Relaxed structures from a DFT study of N2H4 adsorbed on Ru(0001) precovered with 5.9 CH3 per nm²

They can include metastable forms and reference structures, such as a clean host or a free molecule. Learned potentials proposed many of the starting structures, and made any amorphous part.

A slab (C6H22N2Ru64), relaxed in rev-vdW-DF2 with the first 32 atoms held:
94
Lattice="10.8425 0 0 -5.4212 9.3898 0 0 0 22.5" pbc="T T F"
Ru 0 1.565 6
Ru 2.711 1.565 6
Ru 5.421 1.565 6
Ru 8.132 1.565 6
Ru -1.355 3.912 6
Ru 1.355 3.912 6
Ru 4.066 3.912 6
Ru 6.777 3.912 6
Ru -2.711 6.26 6
Ru 0 6.26 6
Ru 2.711 6.26 6
Ru 5.421 6.26 6
Ru -4.066 8.607 6
Ru -1.355 8.607 6
Ru 1.355 8.607 6
Ru 4.066 8.607 6
Ru 1.355 0.783 8.138
Ru 4.066 0.783 8.138
Ru 6.777 0.783 8.138
Ru 9.487 0.783 8.138
Ru 0 3.13 8.138
Ru 2.711 3.13 8.138
Ru 5.421 3.13 8.138
Ru 8.132 3.13 8.138
Ru -1.355 5.477 8.138
Ru 1.355 5.477 8.138
Ru 4.066 5.477 8.138
Ru 6.777 5.477 8.138
Ru -2.711 7.825 8.138
Ru 0 7.825 8.138
Ru 2.711 7.825 8.138
Ru 5.421 7.825 8.138
Ru 0.004 1.573 10.261
Ru 2.723 1.568 10.272
Ru 5.429 1.551 10.283
Ru 8.118 1.557 10.266
Ru -1.351 3.913 10.252
Ru 1.374 3.894 10.262
Ru 4.057 3.907 10.274
Ru 6.789 3.905 10.268
Ru -2.703 6.266 10.272
Ru -0.006 6.255 10.267
Ru 2.726 6.255 10.254
Ru 5.425 6.26 10.267
Ru -4.057 8.591 10.271
Ru -1.348 8.605 10.256
Ru 1.365 8.618 10.269
Ru 4.073 8.6 10.259
Ru 1.312 0.777 12.296
Ru 9.506 0.759 12.312
Ru 8.175 3.139 12.333
Ru -0.031 3.162 12.33
Ru 5.428 3.164 12.314
Ru -1.364 5.444 12.345
Ru 1.37 5.501 12.301
Ru 4.111 5.466 12.344
Ru 6.748 5.466 12.33
Ru 0.05 7.792 12.317
Ru 2.69 7.789 12.33
Ru 5.418 7.866 12.341
Ru 4.054 0.752 12.355
Ru 6.794 0.811 12.399
Ru 2.683 3.126 12.391
Ru -2.69 7.837 12.354
C 1.383 6.99 14.037
C 10.795 0.01 14.064
C -1.332 3.904 14.074
C 5.446 4.737 14.054
H 0.479 7.52 14.445
N 3.755 0.25 14.461
H 9.892 0.503 14.501
H 0.826 0.569 14.483
H -0.436 3.41 14.526
H 8.611 3.412 14.52
H 5.453 3.703 14.475
H -1.332 4.961 14.465
H 4.553 5.254 14.496
H 6.346 5.257 14.48
H 1.361 5.964 14.482
H 2.272 7.513 14.479
N -2.359 8.335 14.476
H 5.389 8.36 14.493
C 6.843 0.991 14.561
C 2.561 3.15 14.552
H 3.162 0.954 14.922
H 7.836 1.274 14.944
H 6.133 1.748 14.936
H 1.783 2.47 14.946
H -1.733 7.632 14.886
H 6.602 0.02 15.031
H 4.643 0.185 14.979
H 3.538 2.869 14.985
H 2.326 4.15 14.951
H -3.201 8.402 15.065

A slab (C6H22N2Ru64), relaxed in rev-vdW-DF2 with the first 32 atoms held:
94
Lattice="10.8425 0 0 -5.4212 9.3898 0 0 0 22.5" pbc="T T F"
Ru 0 1.565 6
Ru 2.711 1.565 6
Ru 5.421 1.565 6
Ru 8.132 1.565 6
Ru -1.355 3.912 6
Ru 1.355 3.912 6
Ru 4.066 3.912 6
Ru 6.777 3.912 6
Ru -2.711 6.26 6
Ru 0 6.26 6
Ru 2.711 6.26 6
Ru 5.421 6.26 6
Ru -4.066 8.607 6
Ru -1.355 8.607 6
Ru 1.355 8.607 6
Ru 4.066 8.607 6
Ru 1.355 0.783 8.138
Ru 4.066 0.783 8.138
Ru 6.777 0.783 8.138
Ru 9.487 0.783 8.138
Ru 0 3.13 8.138
Ru 2.711 3.13 8.138
Ru 5.421 3.13 8.138
Ru 8.132 3.13 8.138
Ru -1.355 5.477 8.138
Ru 1.355 5.477 8.138
Ru 4.066 5.477 8.138
Ru 6.777 5.477 8.138
Ru -2.711 7.825 8.138
Ru 0 7.825 8.138
Ru 2.711 7.825 8.138
Ru 5.421 7.825 8.138
Ru 5.434 6.259 10.248
Ru 0.01 1.56 10.258
Ru 2.717 1.572 10.273
Ru 5.432 1.58 10.269
Ru 8.129 1.559 10.262
Ru -1.344 3.923 10.27
Ru 1.355 3.904 10.256
Ru 4.075 3.904 10.274
Ru 6.773 3.915 10.268
Ru -2.696 6.244 10.27
Ru -0.001 6.252 10.277
Ru 2.717 6.257 10.269
Ru -4.069 8.614 10.269
Ru -1.346 8.596 10.261
Ru 1.366 8.607 10.25
Ru 4.076 8.6 10.259
Ru 6.77 0.74 12.333
Ru 1.393 0.761 12.343
Ru 4.042 0.759 12.312
Ru 9.497 0.805 12.321
Ru -0.042 3.089 12.323
Ru 8.158 3.113 12.316
Ru 1.373 5.451 12.339
Ru 4.118 5.509 12.321
Ru 6.755 5.501 12.335
Ru 0.045 7.84 12.325
Ru 2.693 7.847 12.34
Ru 5.415 7.804 12.334
Ru -2.702 7.857 12.309
Ru 5.434 3.107 12.39
Ru 2.694 3.159 12.354
Ru -1.36 5.506 12.393
C 9.468 2.289 14.039
C 5.441 6.327 14.055
C 1.372 8.609 14.079
C -2.72 9.363 14.064
H 6.801 0.252 14.51
H 1.786 0.484 14.478
H 3.59 0.478 14.514
H 9.451 1.253 14.472
H -0.468 2.782 14.478
H 8.585 2.837 14.459
C 5.484 2.918 14.55
N 2.406 3.683 14.465
N 1.672 4.966 14.454
H 4.537 5.825 14.488
H 6.326 5.783 14.473
H 5.452 7.361 14.491
H 0.49 8.092 14.528
H 2.293 8.105 14.484
H -2.738 8.327 14.489
C -1.429 5.665 14.554
H 4.739 2.193 14.921
H 6.462 2.578 14.924
H 3.313 3.806 14.938
H 0.762 4.852 14.926
H -2.448 5.836 14.935
H -0.806 6.492 14.935
H 1.857 2.99 14.99
H 5.299 3.897 15.031
H -1.093 4.723 15.027
H 2.219 5.668 14.97

A slab (C6H22N2Ru64), relaxed in rev-vdW-DF2 with the first 32 atoms held:
94
Lattice="10.8425 0 0 -5.4212 9.3898 0 0 0 22.5" pbc="T T F"
Ru 0 1.565 6
Ru 2.711 1.565 6
Ru 5.421 1.565 6
Ru 8.132 1.565 6
Ru -1.355 3.912 6
Ru 1.355 3.912 6
Ru 4.066 3.912 6
Ru 6.777 3.912 6
Ru -2.711 6.26 6
Ru 0 6.26 6
Ru 2.711 6.26 6
Ru 5.421 6.26 6
Ru -4.066 8.607 6
Ru -1.355 8.607 6
Ru 1.355 8.607 6
Ru 4.066 8.607 6
Ru 1.355 0.783 8.138
Ru 4.066 0.783 8.138
Ru 6.777 0.783 8.138
Ru 9.487 0.783 8.138
Ru 0 3.13 8.138
Ru 2.711 3.13 8.138
Ru 5.421 3.13 8.138
Ru 8.132 3.13 8.138
Ru -1.355 5.477 8.138
Ru 1.355 5.477 8.138
Ru 4.066 5.477 8.138
Ru 6.777 5.477 8.138
Ru -2.711 7.825 8.138
Ru 0 7.825 8.138
Ru 2.711 7.825 8.138
Ru 5.421 7.825 8.138
Ru 0.012 1.559 10.254
Ru 2.721 1.573 10.278
Ru 5.434 1.567 10.257
Ru 8.124 1.562 10.268
Ru -1.35 3.925 10.27
Ru 1.36 3.908 10.256
Ru 4.068 3.899 10.272
Ru 6.781 3.908 10.258
Ru -2.694 6.248 10.266
Ru -0.003 6.25 10.283
Ru 2.718 6.26 10.265
Ru 5.434 6.271 10.266
Ru -4.073 8.602 10.27
Ru -1.343 8.601 10.263
Ru 1.362 8.607 10.254
Ru 4.081 8.59 10.263
Ru 1.403 0.766 12.334
Ru 4.045 0.768 12.327
Ru 6.765 0.752 12.343
Ru 9.492 0.805 12.303
Ru -0.042 3.09 12.316
Ru 8.161 3.106 12.331
Ru 5.431 3.155 12.337
Ru 1.37 5.45 12.345
Ru 4.126 5.47 12.309
Ru 6.763 5.455 12.318
Ru 0.041 7.838 12.333
Ru 2.688 7.849 12.334
Ru -2.702 7.857 12.313
Ru 2.692 3.156 12.365
Ru -1.365 5.508 12.4
Ru 5.399 7.843 12.389
C 9.447 2.293 14.039
C 2.754 0.013 14.052
C 5.468 4.666 14.051
C 1.375 8.63 14.079
H 8.547 2.833 14.447
H 6.793 0.299 14.465
H 1.851 0.523 14.483
H 3.652 0.532 14.482
H 9.424 1.266 14.481
H -0.504 2.805 14.487
H 5.449 3.623 14.475
N 2.356 3.66 14.481
N 1.672 4.976 14.461
H 4.599 5.232 14.476
H 6.372 5.157 14.487
C 5.284 7.913 14.542
H 0.487 8.138 14.542
H 2.287 8.152 14.516
H -2.671 8.369 14.479
C -1.435 5.694 14.56
H 1.719 2.973 14.905
H 2.287 5.667 14.911
H -2.442 5.923 14.942
H -0.77 6.493 14.933
H 4.372 7.423 14.923
H 5.292 8.943 14.933
H -1.14 4.739 15.034
H 0.788 4.926 14.99
H 6.154 7.383 14.964
H 3.2 3.727 15.067

A slab (C6H22N2Ru64), relaxed in rev-vdW-DF2 with the first 32 atoms held:
94
Lattice="10.8425 0 0 -5.4212 9.3898 0 0 0 22.5" pbc="T T F"
Ru 0 1.565 6
Ru 2.711 1.565 6
Ru 5.421 1.565 6
Ru 8.132 1.565 6
Ru -1.355 3.912 6
Ru 1.355 3.912 6
Ru 4.066 3.912 6
Ru 6.777 3.912 6
Ru -2.711 6.26 6
Ru 0 6.26 6
Ru 2.711 6.26 6
Ru 5.421 6.26 6
Ru -4.066 8.607 6
Ru -1.355 8.607 6
Ru 1.355 8.607 6
Ru 4.066 8.607 6
Ru 1.355 0.783 8.138
Ru 4.066 0.783 8.138
Ru 6.777 0.783 8.138
Ru 9.487 0.783 8.138
Ru 0 3.13 8.138
Ru 2.711 3.13 8.138
Ru 5.421 3.13 8.138
Ru 8.132 3.13 8.138
Ru -1.355 5.477 8.138
Ru 1.355 5.477 8.138
Ru 4.066 5.477 8.138
Ru 6.777 5.477 8.138
Ru -2.711 7.825 8.138
Ru 0 7.825 8.138
Ru 2.711 7.825 8.138
Ru 5.421 7.825 8.138
Ru 4.077 3.91 10.248
Ru 4.076 8.606 10.246
Ru 0 1.575 10.267
Ru 2.708 1.568 10.263
Ru 5.445 1.558 10.269
Ru 8.138 1.553 10.267
Ru -1.331 3.908 10.267
Ru 1.349 3.912 10.276
Ru 6.775 3.904 10.263
Ru -2.706 6.255 10.265
Ru 0.002 6.256 10.264
Ru 2.716 6.257 10.275
Ru 5.428 6.263 10.257
Ru -4.057 8.593 10.268
Ru -1.338 8.596 10.272
Ru 1.358 8.603 10.262
Ru 9.495 0.741 12.33
Ru 1.384 0.764 12.314
Ru 4.04 0.76 12.314
Ru 5.384 3.136 12.333
Ru 2.747 3.16 12.322
Ru 8.135 3.159 12.313
Ru 4.083 5.443 12.332
Ru -1.395 5.473 12.342
Ru 6.808 5.463 12.328
Ru 0.003 7.814 12.308
Ru 2.74 7.841 12.335
Ru 5.398 7.822 12.335
Ru -2.688 7.866 12.345
Ru 6.759 0.791 12.387
Ru 0.014 3.091 12.39
Ru 1.347 5.511 12.372
C 8.067 4.696 14.042
C 4.124 8.548 14.049
C 2.683 0.008 14.065
C 4.081 3.909 14.075
H 9.526 0.188 14.481
H 1.769 0.513 14.472
H 3.556 0.541 14.513
C 6.599 0.928 14.542
C 0.042 2.855 14.541
H 3.182 3.422 14.526
H 4.963 3.385 14.516
H 8.09 3.652 14.451
H 4.135 4.958 14.478
H -1.891 5.222 14.487
H 7.167 5.197 14.488
H 3.23 8.024 14.478
H 5.018 8.03 14.487
H -2.74 8.367 14.508
N 1.309 5.708 14.55
H -0.32 6.847 14.728
H 5.694 0.43 14.927
H -0.456 1.938 14.891
H 6.565 1.973 14.889
H 1.072 2.816 14.939
H 0.896 4.851 14.939
H 2.268 5.745 14.912
H 1.071 7.675 14.859
H 7.474 0.462 15.02
H -0.5 3.685 15.026
N 0.605 6.816 15.196

A slab (C6H22N2Ru64), relaxed in rev-vdW-DF2 with the first 32 atoms held:
94
Lattice="10.8425 0 0 -5.4212 9.3898 0 0 0 22.5" pbc="T T F"
Ru 0 1.565 6
Ru 2.711 1.565 6
Ru 5.421 1.565 6
Ru 8.132 1.565 6
Ru -1.355 3.912 6
Ru 1.355 3.912 6
Ru 4.066 3.912 6
Ru 6.777 3.912 6
Ru -2.711 6.26 6
Ru 0 6.26 6
Ru 2.711 6.26 6
Ru 5.421 6.26 6
Ru -4.066 8.607 6
Ru -1.355 8.607 6
Ru 1.355 8.607 6
Ru 4.066 8.607 6
Ru 1.355 0.783 8.138
Ru 4.066 0.783 8.138
Ru 6.777 0.783 8.138
Ru 9.487 0.783 8.138
Ru 0 3.13 8.138
Ru 2.711 3.13 8.138
Ru 5.421 3.13 8.138
Ru 8.132 3.13 8.138
Ru -1.355 5.477 8.138
Ru 1.355 5.477 8.138
Ru 4.066 5.477 8.138
Ru 6.777 5.477 8.138
Ru -2.711 7.825 8.138
Ru 0 7.825 8.138
Ru 2.711 7.825 8.138
Ru 5.421 7.825 8.138
Ru 8.134 1.557 10.243
Ru 0.015 1.548 10.27
Ru 2.709 1.55 10.262
Ru 5.431 1.556 10.27
Ru -1.347 3.916 10.275
Ru 1.356 3.92 10.266
Ru 4.074 3.916 10.253
Ru 6.789 3.922 10.263
Ru 2.707 6.248 10.258
Ru 5.443 6.248 10.263
Ru -2.713 6.258 10.286
Ru 0.02 6.253 10.28
Ru -4.049 8.6 10.261
Ru -1.349 8.601 10.271
Ru 1.34 8.601 10.256
Ru 4.075 8.61 10.261
Ru 4.084 0.823 12.336
Ru 6.793 0.771 12.348
Ru 9.439 0.796 12.327
Ru 0.01 3.083 12.334
Ru 2.762 3.134 12.305
Ru 5.395 3.12 12.31
Ru 8.13 3.087 12.326
Ru -1.345 5.502 12.313
Ru 4.072 5.53 12.33
Ru 0.004 7.832 12.314
Ru 2.726 7.796 12.318
Ru 5.392 7.812 12.318
Ru 1.312 0.825 12.356
Ru 6.797 5.434 12.392
Ru 1.326 5.467 12.389
Ru -2.688 7.845 12.38
C 4.042 7.057 14.036
C 8.073 1.54 14.071
C 4.124 2.412 14.056
C 0.769 1.677 14.277
H 0.214 2.673 14.35
H 4.935 7.602 14.45
H 8.914 0.991 14.548
H 7.138 1.055 14.47
H 4.079 1.38 14.492
H 8.094 2.575 14.494
H 5.029 2.887 14.506
H 3.255 2.976 14.473
C 6.963 5.192 14.534
C 1.019 5.434 14.52
H 4.055 6.033 14.492
H 3.14 7.573 14.459
N -2.665 8.037 14.556
H -0.72 8.455 14.718
H 0.108 0.981 14.819
H 0.023 5.067 14.829
H -3.092 8.939 14.792
H 1.668 1.85 14.888
H 6.592 4.225 14.903
H -2.834 5.273 14.886
H 1.159 6.447 14.931
H -3.28 7.314 14.948
H 1.769 4.766 14.979
H 6.349 5.961 15.039
H -1.123 6.976 15.265
N -1.416 7.962 15.311
